triclinic silver manganese fluoride (AgMnF6) [No. 2], element: Li by r2SCAN+U → average Li insertion potential 5.24 V, gravimetric capacity when filled with Li 94 mAh/g
Cr3O8 [Pnnm], element: Li by r2SCAN+U → average Li insertion potential 4.90 V, gravimetric capacity when filled with Li 92 mAh/g
cubic lithium vanadium oxide (LiV2O4) [No. 227], element: Li by r²SCAN → average Li insertion potential 2.06 V
monoclinic manganese chromium oxide (MnCr5O16) [No. 14], element: Li by r2SCAN+U → average Li insertion potential 4.62 V, gravimetric capacity when filled with Li 92 mAh/g
SrNb2O6 [Pmm2], element: Li by r²SCAN → average Li insertion potential 1.57 V
triclinic copper cobalt oxide (Cu2CoO4) [No. 2], element: Li by r²SCAN → average Li insertion potential 3.15 V, gravimetric capacity when filled with Li 104 mAh/g
orthorhombic magnesium chromate [No. 63], element: Li by r2SCAN+U → average Li insertion potential 2.97 V, gravimetric capacity when filled with Li 182 mAh/g
NbO [Pm-3m], element: Li by r²SCAN → average Li insertion potential 0.17 V
trigonal yttrium chromium oxide (YCr2O6) [No. 162], element: Li by r2SCAN+U → average Li insertion potential 3.24 V, gravimetric capacity when filled with Li 91 mAh/g
orthorhombic manganese iron fluoride (MnFeF8) [No. 44], element: Li by r2SCAN+U → average Li insertion potential 6.72 V, gravimetric capacity when filled with Li 99 mAh/g
monoclinic chromium vanadium oxide (CrV2O7) [No. 12], element: Li by r²SCAN → average Li insertion potential 2.75 V, gravimetric capacity when filled with Li 192 mAh/g
MnO2 [I41/amd], element: Li by r2SCAN+U → average Li insertion potential 3.48 V, gravimetric capacity when filled with Li 148 mAh/g
monoclinic cobalt chromium vanadium oxide (Co2CrVO8) [No. 8], element: Li by r2SCAN+U → average Li insertion potential 4.10 V, gravimetric capacity when filled with Li 75 mAh/g
rhombohedral calcium chromium fluoride (CaCrF6) [No. 148], element: Li by r2SCAN+U → average Li insertion potential 5.08 V, gravimetric capacity when filled with Li 126 mAh/g
triclinic AlCrO7As [No. 1], element: Li by r²SCAN → average Li insertion potential 3.87 V, gravimetric capacity when filled with Li 98 mAh/g
tetragonal Cu2IO6 [No. 136], element: Li by r²SCAN → average Li insertion potential 3.22 V, gravimetric capacity when filled with Li 75 mAh/g
orthorhombic manganese chromium oxide (MnCr2O8) [No. 58], element: Li by r2SCAN+U → average Li insertion potential 4.36 V, gravimetric capacity when filled with Li 91 mAh/g
trigonal SrMnP2O8 [No. 147], element: Li by r2SCAN+U → average Li insertion potential 3.82 V, gravimetric capacity when filled with Li 155 mAh/g
monoclinic yttrium copper oxide (YCu3O6) [No. 12], element: Li by r²SCAN → average Li insertion potential 3.62 V, gravimetric capacity when filled with Li 70 mAh/g